Calculated properties

r2SCAN meta-GGA gives B hopping between interstitial positions in copper dialuminide (#140) (at the top of the highest barrier on the 3D diffusion pathway, 2 Al and 2 Cu neighboring B) (remark: rough, from a coarse k-mesh) a relaxation volume of 12.7 Å³.
RPBE gives W on Ir's site in fcc Ir (Fm-3m) (remark: the same calculation in PBEsol missed its lab check) a relaxation volume of 1.3 Å³, a slope of the formation energy with tensile biaxial strain in the (111) plane of -42 meV/% and a slope of the formation energy with tensile strain under uniaxial stress along [100] of -12 meV/%.
r2SCAN meta-GGA predicts that an interstitial H atom in 3C-silicon carbide (#216) (at the lowest point of the migration energy curve) (remark: not checked against measurements) has a relaxation volume (charge +1, Fermi level at the valence band top) of 2.2 Å³ and a relaxation volume (charge +1, Fermi level at the conduction band bottom) of 1.7 Å³.
r2SCAN meta-GGA gives an interstitial C atom in tantalum disilicide (#180) a relaxation volume (243-site supercell) of 12.0 Å³, a distance from the defect atom to the nearest Si atom of 1.77 Å and a Bader charge of the C defect atom of -2.49 e.
DD-r2SCAN predicts that a C dopant on a N site adjacent to an interstitial O atom in β-silicon nitride (most favourable atomic arrangement for each defect charge) (remark: not checked against measurements) has a relaxation volume (charge +1, Fermi level at the valence band top) of 12.7 Å³, a relaxation volume (charge +1, Fermi level at the conduction band bottom) of 15.0 Å³, a slope of the formation energy with tensile biaxial strain in the (001) plane (charge +1, Fermi level at the valence band top) of -516 meV/%, a slope of the formation energy with tensile strain under uniaxial stress along [100] (charge +1, Fermi level at the valence band top, minimum over orientations) of -193 meV/% and a slope of the formation energy with tensile strain under uniaxial stress along [100] (charge +1, Fermi level at the valence band top, maximum over orientations) of -103 meV/%.
r2SCAN meta-GGA predicts that vacancy on the Ni sublattice at the (112) antiphase domain boundary of nickel monoaluminide (#221) (displacement vector 1/2[11-1]) has a relaxation volume (far from the fault) of -2.8 Å³.
r2SCAN meta-GGA predicts that a missing Al atom in CaAl2 (#227) has a relaxation volume (192-site supercell) of -0.7 Å³ and a distance from the vacant site to the nearest Al atom of 2.86 Å.
r2SCAN meta-GGA gives interstitial Ni in Ni5Al3 (Cmmm) (Ni-Ni dumbbell on Ni's site, oriented about ⟨010⟩, with the a axis shorter than b) a relaxation volume (128-site supercell) of 18.6 Å³.
r2SCAN meta-GGA predicts that an interstitial Ge atom in zinc blende indium(III) phosphide (#216) (at the lowest point of the migration energy curve) (remark: this method missed its lab check) has a relaxation volume (charge +2, Fermi level at the valence band top) of 24.8 Å³ and a relaxation volume (charge +2, Fermi level at the conduction band bottom) of 52.2 Å³.
DD-r2SCAN gives an Al dopant on a Ge site in α-quartz germania (most favourable atomic arrangement for each defect charge) (remark: not checked against measurements) a relaxation volume (charge -1, Fermi level at the valence band top) of 3.1 Å³, a relaxation volume (charge -1, Fermi level at the conduction band bottom) of -4.5 Å³, a slope of the formation energy with tensile biaxial strain in the (001) plane (charge -1, Fermi level at the valence band top) of -17 meV/%, a slope of the formation energy with tensile strain under uniaxial stress along [100] (charge -1, Fermi level at the valence band top, minimum over orientations) of -10 meV/% and a slope of the formation energy with tensile strain under uniaxial stress along [100] (charge -1, Fermi level at the valence band top, maximum over orientations) of 1 meV/%.
r2SCAN meta-GGA predicts that interstitial Ta in zinc-blende SiGe (F-43m) (an ordered alloy, in the lowest form on its migration path) (remark: not checked against measurements) has a relaxation volume (charge 0) of 9.6 Å³.
r2SCAN meta-GGA gives Nb on Ga's site in InGaZnO4 (P2/m) (with its cations ordered, in its lowest form at each charge) (remark: not checked against measurements) a relaxation volume (charge +2, Fermi level at the valence band top) of 12.7 Å³, a relaxation volume (charge +2, Fermi level at the conduction band bottom) of 19.1 Å³, a slope of the formation energy with tensile biaxial strain in the (001) plane (charge +2, Fermi level at the valence band top) of 95 meV/% and a slope of the formation energy with tensile strain under uniaxial stress along [100] (charge +2, Fermi level at the valence band top) of 16 meV/%.
r2SCAN meta-GGA gives a W dopant on an Al site in AlCu (#12) (Al sublattice 4i, first neighbor Cu, first-neighbor distance 2.50 Å, cell choice β = 125°) a relaxation volume (240-site supercell) of 2.4 Å³, a distance from the defect atom to the nearest Cu atom of 2.54 Å, a displacement of the W defect atom from the center of its site of 0.08 Å and a Bader charge of the W defect atom of -0.14 e.
r2SCAN meta-GGA predicts that an interstitial S atom in β-gallium(III) oxide (#12) (at the lowest point of the migration energy curve) (remark: a rival form or path lies close; not checked against measurements) has a relaxation volume (charge +2, Fermi level at the valence band top) of 20.8 Å³ and a relaxation volume (charge +2, Fermi level at the conduction band bottom) of 35.2 Å³.
HSE06 hybrid DFT predicts that a Si dopant on a Hf site in monoclinic hafnia (most favourable atomic arrangement for each defect charge) (remark: not checked against measurements) has a relaxation volume (charge +1, Fermi level at the valence band top) of -3.4 Å³ and a relaxation volume (charge +1, Fermi level at the conduction band bottom) of -3.4 Å³.
HSE06 hybrid DFT predicts that As on Ge's site next to interstitial F in diamond-cubic Ge (Fd-3m) (in its lowest form at each charge) has a relaxation volume (charge 0) of 8.8 Å³, a slope of the formation energy with tensile biaxial strain in the (001) plane (charge 0) of -52 meV/%, a slope of the formation energy with tensile strain under uniaxial stress along [110] (charge 0, minimum over orientations) of -29 meV/% and a slope of the formation energy with tensile strain under uniaxial stress along [110] (charge 0, maximum over orientations) of -22 meV/%.
r2SCAN meta-GGA gives off-center C on Zr's site in Zr4Al3 (P6/mmm) (the 2e Zr site) (remark: a host atom left its site as it relaxed) a relaxation volume (189-site supercell) of -13.7 Å³, a distance from the defect atom to the nearest Al atom of 2.19 Å, a displacement of the C defect atom from the center of its site of 1.40 Å and a Bader charge of the C defect atom of -2.41 e.
r2SCAN meta-GGA predicts that a Mg dopant on a Ga site adjacent to an interstitial F atom in hexagonal gallium(III) nitride (most favourable atomic arrangement for each defect charge) (remark: not checked against measurements) has a relaxation volume (charge -1, Fermi level at the valence band top) of 12.1 Å³, a relaxation volume (charge -1, Fermi level at the conduction band bottom) of 6.4 Å³, a slope of the formation energy with tensile biaxial strain in the (001) plane (charge -1, Fermi level at the valence band top) of -174 meV/%, a slope of the formation energy with tensile strain under uniaxial stress along [100] (charge -1, Fermi level at the valence band top, minimum over orientations) of -72 meV/% and a slope of the formation energy with tensile strain under uniaxial stress along [100] (charge -1, Fermi level at the valence band top, maximum over orientations) of -52 meV/%.
DFT (PBEsol) predicts that a Mo substitutional in fcc copper (remark: this method missed its lab check) has a relaxation volume of 5.4 Å³, a slope of the formation energy with tensile biaxial strain in the (111) plane of -72 meV/% and a slope of the formation energy with tensile strain under uniaxial stress along [100] of -10 meV/%.
HSE06 hybrid DFT gives an interstitial C atom in cubic scandia (at the lowest point of the migration energy curve) (remark: a rival form or path lies close; not checked against measurements) a relaxation volume (charge +4, Fermi level at the valence band top) of 17.3 Å³ and a relaxation volume (charge +4, Fermi level at the conduction band bottom) of 22.5 Å³.
r2SCAN meta-GGA predicts that W on Si's site in RuSi (Pm-3m) has a relaxation volume (216-site supercell) of 7.8 Å³, a distance from the defect atom to the nearest Ru atom of 2.56 Å and a Bader charge of the W defect atom of 1.05 e.
DFT (PBEsol) predicts that Ga on In's site next to a vacancy of In in bixbyite In2O3 (Ia-3) (in the lowest form on its migration path) (remark: a rival form or path lies close; not checked against measurements) has a relaxation volume (charge -3, Fermi level at the valence band top) of -2.7 Å³ and a relaxation volume (charge -3, Fermi level at the conduction band bottom) of -18.6 Å³.
r2SCAN meta-GGA predicts that a vanadium dopant on a La site in hexagonal lanthana (most favourable atomic arrangement for each defect charge) (remark: not checked against measurements) has a relaxation volume (charge +1, Fermi level at the valence band top) of -1.1 Å³ and a relaxation volume (charge +1, Fermi level at the conduction band bottom) of -0.9 Å³.
r2SCAN meta-GGA gives N hopping between interstitial positions in titanium monosilicide (#62) (at the top of the highest barrier on the 3D diffusion pathway, 1 Si and 3 Ti neighboring N) (remark: rough, from a coarse k-mesh) a relaxation volume of 10.9 Å³.
r2SCAN meta-GGA gives an interstitial H atom in rhodium metal (#225) a relaxation volume (216-site supercell) of 2.6 Å³, a distance from the defect atom to the nearest Rh atom of 1.94 Å and a Bader charge of the H defect atom of -0.10 e.
DD-r2SCAN predicts that a B dopant on an Al site in wurtzite aluminum nitride (#186) (most favourable atomic arrangement for each defect charge) (remark: not checked against measurements) has a relaxation volume (charge 0) of -10.0 Å³, a slope of the formation energy with tensile biaxial strain in the (001) plane (charge 0) of 213 meV/% and a slope of the formation energy with tensile strain under uniaxial stress along [100] (charge 0) of 76 meV/%.
r2SCAN meta-GGA predicts that Ti on Mg's site in MgO (Fm-3m) (in its lowest form at each charge) (remark: not checked against measurements) has a relaxation volume (charge 0) of 3.8 Å³.
DFT (PBEsol) gives interstitial C in zinc-blende GaP (F-43m) (in the lowest form on its migration path) (remark: not checked against measurements) a relaxation volume (charge 0) of 9.1 Å³.
DFT (PBEsol) gives an interstitial Ti atom in sinoite (disilicon dinitride oxide) (at the lowest point of the migration energy curve) (remark: a rival form or path lies close; not checked against measurements) a relaxation volume (charge +2, Fermi level at the valence band top) of -8.7 Å³ and a relaxation volume (charge +2, Fermi level at the conduction band bottom) of 12.0 Å³.
r2SCAN meta-GGA predicts that off-center N on Al's site in IrAl (Pm-3m) has a relaxation volume (216-site supercell) of 0.3 Å³, a distance from the defect atom to the nearest Al atom of 1.80 Å, a displacement of the N defect atom from the center of its site of 1.44 Å and a Bader charge of the N defect atom of -1.41 e.
RPBE gives a vanadium dopant on a Ti site adjacent to a missing Ti atom in C54-titanium disilicide (at the lowest point of the migration energy curve) (remark: a rival form or path lies close; not checked against measurements) a relaxation volume of -8.6 Å³.
RPBE predicts that Pt on Ni's site next to a vacancy of Ni in MnP-type NiSi (Pnma) (in the lowest form on its migration path) (remark: a rival form or path lies close; not checked against measurements) has a relaxation volume of 3.0 Å³.